Within vdW-DF-C09, Ti3Rh in Pm-3n, #223 is found to have a heat of formation of -0.4 eV/atom.